DFT results

| Formula | Space group | Case | Method | Remark | Result |
|---|---|---|---|---|---|
| Sn3Si6C | Imm2 | under biaxial strain of +1% in the (001) plane, other dimensions fixed | PET-OMAD-S (machine-learned potential) | - | elastic strain energy 2.341 meV/atom; average in-plane normal stress (+ tensile, − compressive) 1.692 GPa |
| hexagonal SrNiO3 | P63/mmc | +0.8% biaxial strain in the (11-20) plane | PET-MAD-S 1.6 (machine-learned potential) | - | elastic strain energy 1.268 meV/atom; average in-plane normal stress (+ tensile, − compressive) 2.052 GPa |
| B27 titanium monosilicide | - | [001]–[010] shear strain: +6.75% | PET-OMat-S (machine-learned potential) | - | elastic strain energy 17.60 meV/atom; τ_shear 5.602 GPa |
| CdZnTe2 | P-4m2 | +2% uniaxial deformation along [110] | PET-OMAD-S (machine-learned potential) | - | elastic strain energy 1.222 meV/atom; axial stress under uniaxial loading (tensile positive) 0.637 GPa |
| Zr4Te5S | C2/m | +1.5% biaxial strain parallel to (010) | DFT-r2SCAN | - | elastic strain energy 3.953 meV/atom; average in-plane normal stress (+ tensile, − compressive) 1.565 GPa |
| Zr2WTiTe8 | C2/m | -4.5% biaxial strain parallel to (100) | rev-vdW-DF2 | doubtful: two programs disagree under rev-vdW-DF2 | elastic strain energy 34.31 meV/atom |
| Hf5Te4 | I4/m | +3% shear strain between [001] and [100] | PET-OMAD-S (machine-learned potential) | - | elastic strain energy 3.681 meV/atom; τ_shear 1.677 GPa |
| MnPdN2 | I-42d | -3.6% uniaxial deformation along [100] | PET-MAD-S 1.6 (machine-learned potential) | - | elastic strain energy -0.717 meV/atom; axial stress under uniaxial loading (tensile positive) -1.521 GPa |
| Fe6BSi2 | P-62m | +1.5% biaxial strain in the (0001) plane | PET-OMat-S (machine-learned potential) | - | elastic strain energy 4.716 meV/atom; average in-plane normal stress (+ tensile, − compressive) 4.774 GPa |
| TaTi2Se4Te2 | P3m1 | -1% biaxial strain parallel to (0001) | r2SCAN+D3(BJ) | - | elastic strain energy 2.719 meV/atom; average in-plane normal stress (+ tensile, − compressive) -1.594 GPa |
| A15 Ta3Au | Pm-3n | under biaxial strain of -3% in the (111) plane, other dimensions fixed | EAM (force field) | - | elastic strain energy 39.36 meV/atom; average in-plane normal stress (+ tensile, − compressive) -11.30 GPa |
| FePd4Ni4 | I4/mmm | -1.5% biaxial strain in the (110) plane | PET-OMat-S (machine-learned potential) | - | elastic strain energy 3.735 meV/atom; average in-plane normal stress (+ tensile, − compressive) -3.140 GPa |
| Ir3Fe | Cmcm | -1% biaxial strain parallel to (001) | PET-OMat-S (machine-learned potential) | - | elastic strain energy 4.251 meV/atom; average in-plane normal stress (+ tensile, − compressive) -4.561 GPa |
| Pb3Mg3SSe5 | P3m1 | [0001]–[1-100] shear strain: +1.5% | vdW-DF2 | - | elastic strain energy 0.481 meV/atom; τ_shear 0.409 GPa |
| Sr2TaO4 | I4/mmm | +1.5% uniaxial strain along [100] | PET-MAD-S 1.6 (machine-learned potential) | - | elastic strain energy 2.286 meV/atom; axial stress under uniaxial loading (tensile positive) 3.343 GPa |
| TlGaSSe | P63mc | +1.2% uniaxial deformation along [11-20] | rev-vdW-DF2 | - | elastic strain energy 0.612 meV/atom; axial stress under uniaxial loading (tensile positive) 0.666 GPa |
| SrO2 | I4/mmm | +1% uniaxial strain along [100] | r2SCAN+SOC | - | elastic strain energy 0.604 meV/atom; axial stress under uniaxial loading (tensile positive) 1.418 GPa |
| AlB2-type HfB2 | P6/mmm | +3% uniaxial strain along [1-100] | MACE-MPA-0 (machine-learned potential) | - | elastic strain energy 13.62 meV/atom; axial stress under uniaxial loading (tensile positive) 14.45 GPa |
| Ge2SeTe | - | 2D sheet, -0.75% equibiaxial in-plane strain | PET-OMAD-S (machine-learned potential) | - | elastic strain energy 0.853 meV/atom; average in-plane stress (tensile positive) -0.437 N/m |
| Ge | P43212 | +3% biaxial strain in the (100) plane, other dimensions held | GFN1-xTB (tight binding) | - | elastic strain energy 15.86 meV/atom; average in-plane normal stress (+ tensile, − compressive) 3.492 GPa |
| 4H-Ag | P63/mmc | +4.5% shear strain between [1-100] and [11-20] | GFN1-xTB (tight binding) | - | elastic strain energy 3.796 meV/atom; τ_shear 1.298 GPa |
| K2SrCd2Te4 | C2/m | -0.8% biaxial strain parallel to (010) | DFT-r2SCAN | - | elastic strain energy 0.736 meV/atom; average in-plane normal stress (+ tensile, − compressive) -0.316 GPa |
| Sr2Pd3CuBi4 | P-4m2 | -2.4% uniaxial deformation along [100] | DFT-r2SCAN | doubtful | elastic strain energy 0.872 meV/atom |
| RhCo4Ga5 | P4/mmm | +0.5% uniaxial deformation along [001] | DFT-r2SCAN | doubtful | elastic strain energy 0.070 meV/atom; axial stress under uniaxial loading (tensile positive) 0.458 GPa |
| HfZrN2 | C2/m | -0.5% biaxial strain parallel to (001) | PET-OMAD-S (machine-learned potential) | - | elastic strain energy 0.825 meV/atom; average in-plane normal stress (+ tensile, − compressive) -2.296 GPa |
| MnGa4 | Im-3m | under biaxial strain of +2% in the (110) plane, other dimensions fixed | DFT-PBEsol | not the ground state | elastic strain energy 9.925 meV/atom; average in-plane normal stress (+ tensile, − compressive) 4.537 GPa |
| C2H4S2 | Pna21 | [010]–[100] shear strain: +1.5% | r2SCAN+D4 | doubtful: the cell may not be fully relaxed | elastic strain energy 0.015 meV/atom |
| K2TaNbO6 | Cm | +2% uniaxial deformation along [001] | PET-OMAD-S (machine-learned potential) | doubtful | elastic strain energy 1.887 meV/atom; axial stress under uniaxial loading (tensile positive) 2.106 GPa |
| IrRhSi2 | P21/m | +0.5% biaxial strain in the (010) plane | DFT-PBEsol | - | elastic strain energy 0.637 meV/atom; average in-plane normal stress (+ tensile, − compressive) 1.526 GPa |
| K5PdAgO2 | P4/mmm | +2% uniaxial strain along [001], other dimensions held | DFT-r2SCAN | - | elastic strain energy 1.950 meV/atom; axial stress under uniaxial loading (tensile positive) 1.182 GPa |
| RbCuWO4 | I-4 | -3% biaxial strain parallel to (001) | DFT-r2SCAN | - | elastic strain energy 7.430 meV/atom; average in-plane normal stress (+ tensile, − compressive) -2.056 GPa |
| W2MoCo3 | Pmm2 | -1.2% biaxial strain in the (010) plane | HISS | - | elastic strain energy 4.255 meV/atom; average in-plane normal stress (+ tensile, − compressive) -4.575 GPa |